Compound, Space group, Method, Result
Co1 Si2 Ta2, C2/m, r²SCAN, mean Bader basin volume (Ta) 14.4 Å³; mean Bader basin volume (Co) 12.6 Å³; mean Bader basin volume (Si) 14.2 Å³
Au1 Ge1 Si2 Sr2, Fmmm, r²SCAN, mean Bader basin volume (Sr) 19.4 Å³; mean Bader basin volume (Au) 30.5 Å³; mean Bader basin volume (Ge) 27.1 Å³; mean Bader basin volume (Si) 23.9 Å³
Pd2 S6 Te1 V3, P-62m, r²SCAN, mean Bader basin volume (Pd) 19.2 Å³; mean Bader basin volume (V) 8.9 Å³; mean Bader basin volume (Te) 25.4 Å³; mean Bader basin volume (S) 18.3 Å³
FePd2Cu5, Pbam, r²SCAN, mean Bader basin volume (Fe) 10.8 Å³; mean Bader basin volume (Pd) 15.9 Å³; mean Bader basin volume (Cu) 11.5 Å³
Sc2HfPt3Ge3, Amm2, r²SCAN, mean Bader basin volume (Sc) 10.7 Å³; mean Bader basin volume (Hf) 14.1 Å³; mean Bader basin volume (Pt) 21.9 Å³; mean Bader basin volume (Ge) 17.1 Å³
Rb8Sb2Se, Immm, r2SCAN+rVV10, mean Bader basin volume (Rb) 32.6 Å³; mean Bader basin volume (Sb) 71.6 Å³; mean Bader basin volume (Se) 57.5 Å³
Ca1 La1 Se1 Te1, R3m, r2SCAN+rVV10, mean Bader basin volume (Ca) 14.3 Å³; mean Bader basin volume (La) 24.2 Å³; mean Bader basin volume (Te) 43.8 Å³; mean Bader basin volume (Se) 36.4 Å³
Br3 Sb1 Sr2 Yb1, P4/mmm, r2SCAN+rVV10, mean Bader basin volume (Sr) 19.8 Å³; mean Bader basin volume (Yb) 19.8 Å³; mean Bader basin volume (Sb) 52.3 Å³; mean Bader basin volume (Br) 43.5 Å³
Ac1 Al1 Ba1 Te4, P21/m, r2SCAN+rVV10, mean Bader basin volume (Ba) 29.5 Å³; mean Bader basin volume (Al) 7.6 Å³; mean Bader basin volume (Ac) 27.5 Å³; mean Bader basin volume (Te) 47.8 Å³
CoAlOsO6, P-31c, r2SCAN+U, mean Bader basin volume (Co) 9.0 Å³; mean Bader basin volume (Al) 3.1 Å³; mean Bader basin volume (Os) 9.4 Å³; mean Bader basin volume (O) 11.6 Å³
Al1 Ga4 Rh1 Y1, P4/mmm, r²SCAN, mean Bader basin volume (Y) 15.0 Å³; mean Bader basin volume (Rh) 19.6 Å³; mean Bader basin volume (Ga) 18.1 Å³; mean Bader basin volume (Al) 18.5 Å³
VS2Br2, P-1, r2SCAN+rVV10, mean Bader basin volume (V) 9.2 Å³; mean Bader basin volume (S) 22.8 Å³; mean Bader basin volume (Br) 30.8 Å³
C13H19NO3, P21, r2SCAN+rVV10, mean Bader basin volume (C) 8.8 Å³; mean Bader basin volume (H) 6.0 Å³; mean Bader basin volume (O) 15.0 Å³; mean Bader basin volume (N) 9.7 Å³
NiS3O9, Cc, r2SCAN+U, mean Bader basin volume (Ni) 8.9 Å³; mean Bader basin volume (S) 7.1 Å³; mean Bader basin volume (O) 15.9 Å³
Mo1 O9 Sn2 Sr3, C2/m, r2SCAN+U, mean Bader basin volume (Sr) 16.5 Å³; mean Bader basin volume (Sn) 9.2 Å³; mean Bader basin volume (Mo) 10.2 Å³; mean Bader basin volume (O) 13.4 Å³
Au2 Ba1 Ga1 Sn1, P4/nmm, r²SCAN, mean Bader basin volume (Ba) 26.0 Å³; mean Bader basin volume (Au) 27.5 Å³; mean Bader basin volume (Ga) 16.8 Å³; mean Bader basin volume (Sn) 24.8 Å³
Co1 Ge1 Ni1 O4, P4122, r2SCAN+U, mean Bader basin volume (Ni) 8.7 Å³; mean Bader basin volume (Co) 11.2 Å³; mean Bader basin volume (Ge) 6.1 Å³; mean Bader basin volume (O) 11.5 Å³
C2 N1 Se3 Y6, C2/m, r²SCAN, mean Bader basin volume (Y) 14.6 Å³; mean Bader basin volume (C) 21.2 Å³; mean Bader basin volume (N) 18.6 Å³; mean Bader basin volume (Se) 29.3 Å³
Fe2 In1 Zr6, Immm, r²SCAN, mean Bader basin volume (Zr) 19.1 Å³; mean Bader basin volume (Fe) 21.5 Å³; mean Bader basin volume (In) 29.3 Å³
In4 Rh5 Sn1, P4/mmm, r²SCAN, mean Bader basin volume (Rh) 17.9 Å³; mean Bader basin volume (In) 15.1 Å³; mean Bader basin volume (Sn) 15.4 Å³
C7H3AgN2O2S, P21/c, r2SCAN+rVV10, mean Bader basin volume (Ag) 18.6 Å³; mean Bader basin volume (C) 9.2 Å³; mean Bader basin volume (O) 15.3 Å³; mean Bader basin volume (N) 11.4 Å³; mean Bader basin volume (H) 5.7 Å³; mean Bader basin volume (S) 22.3 Å³
Co1 In3 La4, P4/mmm, r²SCAN, mean Bader basin volume (La) 25.5 Å³; mean Bader basin volume (Co) 24.6 Å³; mean Bader basin volume (In) 35.1 Å³
TlMgIn2Br5, Cmc21, r2SCAN+rVV10, mean Bader basin volume (Tl) 33.7 Å³; mean Bader basin volume (Mg) 6.0 Å³; mean Bader basin volume (In) 30.4 Å³; mean Bader basin volume (Br) 37.5 Å³
Ba1 Ca3 Cu1, Pm-3m, r²SCAN, mean Bader basin volume (Ba) 47.2 Å³; mean Bader basin volume (Ca) 25.4 Å³; mean Bader basin volume (Cu) 76.2 Å³